DFT results

amorphous Ta72Al28 oxide was studied in r²SCAN+rVV10 (remark: a learned potential made the glass), where its electronic dielectric constant ε$_{el}$ equals 3.76 and its zero-frequency dielectric constant equals 13.6.
amorphous hafnium zirconium barium oxide (Zr/(Hf+Zr+Ba) = 0.29, Ba/(Hf+Zr+Ba) = 0.25) was studied in r²SCAN+rVV10 (remark: a learned potential made the glass), where its electronic dielectric constant ε$_{el}$ equals 3.96 and its zero-frequency dielectric constant equals 18.5.
Within r²SCAN+rVV10, amorphous aluminum hafnium oxide (Hf/(Al+Hf) = 0.38) (remark: a learned potential made the glass) is found to have an electronic dielectric constant ε$_{el}$ of 3.46 and a zero-frequency dielectric constant of 13.0.
a-SiBaON (35.1 at.% Si, 8.2 at.% Ba, 13 at.% O and 43.6 at.% N) was studied in r²SCAN+rVV10 (remark: a learned potential made the glass), where its electronic dielectric constant ε$_{el}$ equals 3.73 and its zero-frequency dielectric constant equals 10.2.